DFT results

compound & space group & case & experimental value & functional & remark & largest local spin magnetic moment μ_spin [Bohr magnetons] \\
\hline
Al₄CO₄ & Cmc2₁, No. 36 & point defect Re(Al) (site 3 of 3), substitution level 1/16 & - & r²SCAN+D3(BJ)-ATM & doubtful: differences from other cells or methods may come from unequal k-meshes, smearings or other settings & 0.819 \\
InTaO4 & C2/m & W substituting for Ta, 1 in 6 & - & DFT (PBEsol) & doubtful: two programs disagree under PBEsol & 0.359 \\
orthorhombic EuI₂ & Pbca, No. 61 & - & - & HSEsol & - & 6.981 \\
BaHIS & P6₃mc, No. 186 & neutral point defect V(H), simulation box of 32 atoms & - & PBE0 & doubtful: differences from other cells or methods may come from unequal k-meshes, smearings or other settings & 0.513 \\
CuSO4 & Pnma & - & ordered moment 0.8 μB (CuSO4 type, for Cu, neutron diffraction) & DFT-LDA & not the ground state; doubtful & 0.015 \\
gurimite (Ba₃O₈V₂) & - & point defect Lu(V), substitution level 1/4 & - & r2SCAN meta-GGA & doubtful: two programs disagree under PBEsol & 0.755 \\
La₂LiMoO₆ & P2₁/c, No. 14 & - & - & r2SCAN meta-GGA & - & 0.556 \\
NiO₄Te & P1̄, No. 2 & - & - & r2SCAN meta-GGA & - & 1.677 \\
(112̄0)-oriented CeCu₂LiP₂ surface & P3̄m1, No. 164 & thickness t = 4.0 Å & - & optPBE-vdW & - & 0.869 \\
Cu₃F₈Zn & Cm, No. 8 & point defect Ag(Cu) (site 2 of 3), substitution level 1/9 & - & HSE06 hybrid DFT & - & 0.855 \\
FGdS & P4/nmm, No. 129 & - & - & r²SCAN-L & - & 6.749 \\
MnO₈Ti₃ & Cm, No. 8 & - & - & r²SCAN+rVV10 & - & 2.500 \\
rhombohedral BiFeO₃ & - & - & ordered moment 3.75 μB (R3c, for Fe) & WC & - & 3.596 \\
NpS & Fm3̄m, No. 225 & neutral point defect V(Np), simulation box of 32 atoms & - & HSE06 hybrid DFT & - & 3.542 \\
Hf2TiS5Se & - & Sb substituting for Hf (next to 6 S) in a sheet, 16.7% Sb & - & HSE06 hybrid DFT & - & 0.135 \\
(110)-oriented Br₄Cl₂ReTl₂ surface & C2/m, No. 12 & thickness t = 23.0 Å & - & r²SCAN+rVV10 & not the ground state & 2.019 \\
Br₃FrNi & P6₃/mmc, No. 194 & - & - & DFT (PBEsol) & - & 1.370 \\
(001)-oriented NiO₄W surface & P2₁/c, No. 14 & thickness t = 10.0 Å & - & TASK & - & 1.692 \\
MgMn2SnO6 & R3 & - & - & DFT (PBEsol) & - & 3.719 \\
BiBrMnSe₂ & Pnma, No. 62 & - & - & HSE06 hybrid DFT & not the ground state & 4.641 \\
Ag₂F₈GaNi & Cmmm, No. 65 & - & - & HSE06 hybrid DFT & - & 1.696 \\
MnS2O6F2 & P-3 & sheet, 1 layer & - & rVV10 & - & 4.367 \\
Cu2FeAlO4 & P-3m1 & (11-20) surface, 5.6 Å film & - & DFT (PBEsol) & - & 3.370 \\
O₈Si₃Zn₂ & C2/m, No. 12 & neutral point defect V(Zn), simulation box of 26 atoms & - & r2SCAN meta-GGA & - & 0.309 \\
kieserite-type H₂MnO₅Se & - & - & - & PBEsol+U & not the ground state & 4.187 \\
Mg₁₆PSe₁₅ & Imm2, No. 44 & - & - & PBEsol+D3(BJ) & - & 0.295 \\
Ba2LaRuO6 & P-1 & N substituting for O (site 3 of 3), 1 in 24 & - & r2SCAN meta-GGA & not the ground state; doubtful: two programs disagree under PBEsol & 1.805 \\
(010)-oriented Fe₂O₇P₂ surface & P2₁/c, No. 14 & thickness t = 4.9 Å & - & r²SCAN+rVV10 & - & 3.504 \\
(010)-oriented ClO₃SeTb surface & Pnma, No. 62 & thickness t = 3.5 Å & - & DFT (PBEsol) & - & 5.757 \\
MoO₄Tl & Cmmm, No. 65 & - & - & HSE12 & - & 0.917 \\
alpha-CuH₄O₄P₂ & - & - & - & rVV10 & - & 0.660 \\
(001)-oriented O₆TaTi₂ surface & P4₂/mnm, No. 136 & thickness t = 8.9 Å & - & DFT (PBEsol) & - & 0.370 \\